La7Fe4C9 (C2/m, monoclinic) | r2SCAN meta-GGA | shortest C–C bond length 1.32 Å | minimum Fe–C interatomic distance 1.79 Å | minimum La–C interatomic distance 2.61 Å
Ag3HgBr2F6 (C2/m) | r2SCAN meta-GGA | minimum Hg–F interatomic distance 1.98 Å | minimum Ag–F interatomic distance 2.13 Å | minimum Ag–Br interatomic distance 2.55 Å